bare Co(0001), tetrakis(dimethylamido)hafnium adsorbed on a full inhibitor layer of aniline (bound by aniline → C6H6N* + ½ H2; 2.0 per nm²), 1.47 nm² cell
functional: transition-state theory on rev-vdW-DF2//r²SCAN+rVV10
remark: not checked against measurements; the inhibitors move aside, over an unknown barrier; with estimated vibrations
Ea(molecular desorption, 250 °C) in the Arrhenius rate law: 0.85 eV
log10 of the first-order rate constant for molecular desorption in s⁻¹ at 150 °C: 8.9
log10 of the first-order rate constant for molecular desorption in s⁻¹ at 250 °C: 10.9
log10 of the first-order rate constant for molecular desorption in s⁻¹ at 350 °C: 12.2

clean tungsten (110) surface, tetrakis(ethylmethylamido)hafnium adsorbed on a full inhibitor layer of 3-hexyne (bound by hexyne → C6H9* + ½ H2; 3.4 per nm²), less one molecule per cell,, 1.48 nm² cell
functional: transition-state theory on r²SCAN+rVV10
remark: not checked against measurements; with estimated vibrations
Ea(molecular desorption, 250 °C) in the Arrhenius rate law: 0.89 eV
log10 A (s⁻¹), molecular desorption, 250 °C: 20.4
log10 of the first-order rate constant for molecular desorption in s⁻¹ at 150 °C: 9.8
log10 of the first-order rate constant for molecular desorption in s⁻¹ at 250 °C: 11.9

a-Si3N4 slab terminated by NH2 (4.3 nm⁻²) and NH (4.3 nm⁻²), SiH2I2 adsorbed, 1.16 nm² cell
functional: transition-state theory on optB88-vdW//r²SCAN+rVV10
remark: not checked against measurements; one patch of a glass that a learned potential made; the adsorbed molecule has a nearly broken bond; the slab has a lower form
Ea(molecular desorption, 250 °C) in the Arrhenius rate law: 0.91 eV
log10 of the first-order rate constant for molecular desorption in s⁻¹ at 150 °C: 6.8
log10 of the first-order rate constant for molecular desorption in s⁻¹ at 250 °C: 8.9
log10 of the first-order rate constant for molecular desorption in s⁻¹ at 350 °C: 10.3
log10 of the first-order rate constant for molecular desorption in s⁻¹ at 450 °C: 11.3

clean ruthenium (0001) surface, methoxo(methyl)bis(methylcyclopentadienyl)hafnium adsorbed on a full inhibitor layer of pyridine (bound by pyridine → pyridine*; 2.5 per nm²), less one molecule per cell,, 1.57 nm² cell
functional: transition-state theory on rev-vdW-DF2//r²SCAN+rVV10
remark: not checked against measurements; with estimated vibrations
Ea(molecular desorption, 250 °C) in the Arrhenius rate law: 1.31 eV
log10 of the first-order rate constant for molecular desorption in s⁻¹ at 150 °C: 5.7
log10 of the first-order rate constant for molecular desorption in s⁻¹ at 250 °C: 8.8
log10 of the first-order rate constant for molecular desorption in s⁻¹ at 350 °C: 10.8

monoclinic ZrO2(-111), hydroxylated (4.5 bridging OH per nm²), MoO2Cl2 adsorbed, 1.33 nm² cell
functional: transition-state theory on r²SCAN+rVV10
remark: not checked against measurements; includes a rearrangement of the surface
Ea(molecular desorption, 250 °C) in the Arrhenius rate law: 2.58 eV
log10 A (s⁻¹), molecular desorption, 250 °C: 18.0
log10 of the first-order rate constant for molecular desorption in s⁻¹ at 150 °C: -12.7
log10 of the first-order rate constant for molecular desorption in s⁻¹ at 250 °C: -6.8
log10 of the first-order rate constant for molecular desorption in s⁻¹ at 350 °C: -2.9
log10 of the first-order rate constant for molecular desorption in s⁻¹ at 450 °C: 0.0

clean copper (111) surface, tetrakis(tert-butoxo)hafnium adsorbed on a full inhibitor layer of 3-hexyne (bound by hexyne → C6H9* + ½ H2; 2.7 per nm²), less one molecule per cell,, 1.48 nm² cell
functional: transition-state theory on r²SCAN+rVV10
remark: not checked against measurements; with estimated vibrations
Ea(molecular desorption, 250 °C) in the Arrhenius rate law: 0.93 eV
log10 A (s⁻¹), molecular desorption, 250 °C: 20.8
log10 of the first-order rate constant for molecular desorption in s⁻¹ at 150 °C: 9.7
log10 of the first-order rate constant for molecular desorption in s⁻¹ at 250 °C: 11.8

a-HfO2 slab with 6.7 surface OH per nm², HfCl4 adsorbed on a full inhibitor layer of butylamine (bound by BuNH2 + OH* → C4H10N* + H2O; 4.2 per nm²), less one molecule per cell,, 1.19 nm² cell
functional: transition-state theory on ωB97M-V//r²SCAN+rVV10
remark: not checked against measurements; one patch of a glass that a learned potential made; with estimated vibrations
Ea(molecular desorption, 250 °C) in the Arrhenius rate law: 2.21 eV
log10 of the first-order rate constant for molecular desorption in s⁻¹ at 150 °C: -9.2
log10 of the first-order rate constant for molecular desorption in s⁻¹ at 250 °C: -4.2
log10 of the first-order rate constant for molecular desorption in s⁻¹ at 350 °C: -0.8

a-Al2O3 slab with 7.2 surface OH per nm², Mo(CO)6 adsorbed on a full inhibitor layer of acetic acid (bound by AcOH + OH* → C2H3O2* + H2O; 5.4 per nm²), 1.11 nm² cell
functional: transition-state theory on r²SCAN+rVV10
remark: not checked against measurements; one patch of a glass that a learned potential made; the reference layer relaxed to a lower form; the slab has a lower form; with estimated vibrations
Ea(molecular desorption, 250 °C) in the Arrhenius rate law: 0.45 eV
log10 A (s⁻¹), molecular desorption, 250 °C: 16.4
log10 of the first-order rate constant for molecular desorption in s⁻¹ at 150 °C: 11.0
log10 of the first-order rate constant for molecular desorption in s⁻¹ at 250 °C: 12.0
log10 of the first-order rate constant for molecular desorption in s⁻¹ at 350 °C: 12.7